First-principles data

Cu2Hf3Si4 [C2/m] / r²SCAN / mean distance from the Cu site to its 4 nearest neighbours: 2.324 Å
CuSiS2Se [C2/m] / rev-vdW-DF2 / mean distance from the Cu site to its 4 nearest neighbours: 2.375 Å
Cs2CuSnTeSe3 [Cm, no. 8] / HSE06 / mean distance from the Cu site to its 4 nearest neighbours: 2.554 Å
CuAl4Sb4Te [Cm, no. 8] / PBEsol / mean distance from the Cu site to its 4 nearest neighbours: 2.559 Å